Computed values

| formula | symmetry | functional | γ [mJ/(mol K²)] |
|---|---|---|---|
| trigonal ScHf$_{2}$N$_{3}$ | P$\bar{3}$m1 | PBEsol with the coupling to phonons | 5.32 |